[DFT-r2SCAN] low-density non-crystalline InGaZnO₄ (mass density 5.53 g/cm³), Ga atom (bonded to 4 O; 3.87 Å from the defect) at an O vacancy (charge +2; the missing O was bonded to 3 Ga and 1 Zn; nearest metals Ga at 2.1 Å, Zn at 2.3 Å, Ga at 2.4 Å, Ga at 2.4 Å and Ga at 3.1 Å) (remark: not checked against measurements; a learned potential made the glass; without the cell's charged background, about 0.2 eV higher per unit of positive charge; with the core hole its sign may differ): initial-state Ga 1s binding-energy shift (relative to its element's mean in the defect-free film) = 0.43 eV, initial-state Ga 1s binding-energy shift (relative to the same atom without the defect) = 0.25 eV
[DFT-r2SCAN] non-crystalline In–Ga–Zn oxide with [In]:[Ga]:[Zn] = 1:3:2, Ga atom (bonded to 4 O; 4.00 Å from the defect) at an O vacancy holding one H (charge -1; as H on metal; the missing O was bonded to 2 In and 1 Ga; nearest metals In at 1.4 Å, In at 1.8 Å, Ga at 2.3 Å, Zn at 3.4 Å and Zn at 3.4 Å) (remark: not checked against measurements; a learned potential made the glass; metals trap two of the electrons, and in HSE06 such forms are almost never as stable as charge +1; without the cell's charged background, about 0.2 eV higher per unit of positive charge; with the core hole its sign may differ): initial-state Ga 1s binding-energy shift (relative to its element's mean in the defect-free film) = -0.29 eV, initial-state Ga 1s binding-energy shift (relative to the same atom without the defect) = 0.10 eV